1. ZnHfO3 (space group R3c, no. 161): PW91 hole mass (harmonic mean over directions) 2.621 m_e
2. InGaSSe (space group P3m1, no. 156), two-dimensional (2D) nanosheet, 2 layers: PBE+D3(BJ) hole mass (harmonic mean over directions) 0.396 m_e
3. Co4SbAs3S4 (space group R3, no. 146): DFT-PBEsol hole mass (harmonic mean over directions) 0.487 m_e, energy of mixing from CoSbS and CoAsS in the P213 structure 20.81 meV/atom
4. HfGeZrTiO8 (space group Pm, no. 6): DFT-PBEsol hole mass (harmonic mean over directions) 1.830 m_e